DFT results

rev-vdW-DF2 run on incoming H atom adsorbed on Ru(0001) with 3.9 CO per nm² already on the surface, periodic surface cell of 1.02 square nanometres (remark: this method missed its lab check on clean surfaces) finished: formation energy (against H2(g)) = -0.57 eV, change in adsorption energy from the clean surface (positive if weaker) = 0.05 eV
r2SCAN + SOC + Boltzmann transport with a constant relaxation time run on Ga₃RuY (Pm3̄m), r2SCAN-optimized geometry (remark: the same calculation in r2SCAN missed its lab check on Hall coefficients for a constant mean free path; the mean Hall coefficient's sign depends on the scattering that is assumed) finished: ordinary weak-field Hall coefficient at 295 K (negative if electron-like) = -1.20 ×10⁻¹⁰ m³/C
harmonic transition-state theory on optB88-vdW//rev-vdW-DF2 run on the reaction SiCl* + H* → HCl* + Si* on Si-terminated C49-TiSi2(021) (axes a < c < b) (remark: the same calculation in rev-vdW-DF2 missed its lab check on barriers) finished: log10 of the forward rate constant in s⁻¹ (200 °C, per site at unit coverages) = -4.0, log10 of the forward rate constant in s⁻¹ (300 °C, per site at unit coverages) = -1.0, log10 of the forward rate constant in s⁻¹ (400 °C, per site at unit coverages) = 1.2, log10 of the backward rate constant in s⁻¹ (300 °C, per site at unit coverages) = 9.9
transition-state theory on r2SCAN+rVV10 (no better than guessing on published processes) run on clean C54 TiSi₂(001) versus amorphous SiO₂ with 4.1 OH groups per nm², initial uptake of MoCl5 after the inhibitor aniline (100 Pa; a layer with a one-molecule gap in each cell wherever it stays), precursor gas at 10 Pa (remark: this method missed its lab check on sticking probabilities; first steps on ideal surfaces, not a film's selectivity; one patch of a glass that a learned potential made; the limits are for a further step that takes 1 s or no time; the slab has a lower form; this approach missed its lab check on selectivity; uptake on SiO2 may be too low; uptake on TiSi2(001) is rough) finished: lower limit of log10 of the uptake rate on TiSi2(001) over that on SiO2 (550 °C) = -0.4, upper limit of log10 of the uptake rate on TiSi2(001) over that on SiO2 (550 °C) = 2.2
r2SCAN+rVV10//rev-vdW-DF2 run on CH₂CH on β-Mo₂N(001) with both Mo and N atoms in the terminating layer (remark: the same calculation in rev-vdW-DF2 missed its lab check) finished: formation energy (against CH4(g) and H2(g)) = 1.47 eV
transition-state theory on rev-vdW-DF2//r2SCAN+rVV10 run on amorphous SiO2 with 4.1 OH per nm², reaction Mo(CO)6 → Mo(CO)5* + CO at a full inhibitor layer of 1,2,4-triazole (bound by triazole + OH* → C2H2N3* + H2O; 3.4 per nm²), less one molecule per cell,, 1.45 nm² cell, gas at 10 Pa (remark: not checked against measurements; one patch of a glass that a learned potential made; the slab has a lower form; with estimated vibrations) finished: log10 of the net rate per site in s⁻¹, ignoring competing reactions (150 °C) = -15.3, log10 of the net rate per site in s⁻¹, ignoring competing reactions (250 °C) = -12.4, log10 of the net rate per site in s⁻¹, ignoring competing reactions (350 °C) = -10.5
DFT-r2SCAN run on amorphous In-Ga-Zn oxide (In:Ga:Zn = 2:1:1), In atom (neighbours O at 2.09, 2.16, 2.17, 2.24 and 2.33 Å; H at 1.88 Å; nearest metal Ga at 3.07 Å; 1.88 Å from the defect) at interstitial H (charge -1; as H on metal; nearest metals In at 1.9 Å, In at 1.9 Å, In at 2.9 Å, Zn at 3.3 Å and Ga at 3.4 Å) (remark: not checked against measurements; a learned potential made the glass; usually not the lowest form at this charge; without the cell's charged background, about 0.2 eV higher per unit of positive charge; with the core hole its sign may differ) finished: initial-state In 1s binding-energy shift (relative to its element's mean in the defect-free film) = -0.08 eV, initial-state In 1s binding-energy shift (relative to the same atom without the defect) = -0.04 eV
HISS run on a Ge dangling bond (backed by three Ge) near the interface of GeO2 on Ge(001), 1.5 Å into the Ge from interface 2, total charge 0, reaction: Ge• + HF → Ge-F + H (remark: one path at one site in one model; the released atom ends up bonded, not free; the reactants have a lower arrangement; not checked against measurements) finished: reaction energy (final less initial state) = 0.50 eV